DFT results

formula	system	theory	remark	activation barrier from the adsorbed reactant [eV]	energy of the transition state less that on the clean surface, both relative to the gas [eV]
reaction Rh(EtCp)(CO)2* → Rh(cyclo[C(CHCH3)CHCHCHCH])(CO)2* + H* on Rh(111) precovered with 7.6 CO per nm²	1.57 nm² cell	optB88-vdW//rev-vdW-DF2	the same calculation in rev-vdW-DF2 missed its lab check on clean surfaces' barriers	0.78	0.52